First-principles data

- coesite (silica): DD-RSH-CAM computed DD-RSH-CAM direct–fundamental gap difference Eg,dir − Eg 0.20 eV
- GdGa3 (space group P63/mmc): r2SCAN E_f -0.57 eV atom⁻¹
- Cs2Pd3Te4 (space group Fmmm): r2SCAN+rVV10 E_f -0.75 eV atom⁻¹
- SrBi3 (space group Pm-3m), (211) slab: r2SCAN surface energy γ 0.45 J/m^2